DFT results

We ran DFT (PBEsol) on triclinic Ba2Ag4HfZrO8 (P-1, triclinic) and found that its mixing enthalpy with respect to C2/m BaAg2HfO4 and C2/m BaAg2ZrO4 is -0.161 meV/atom.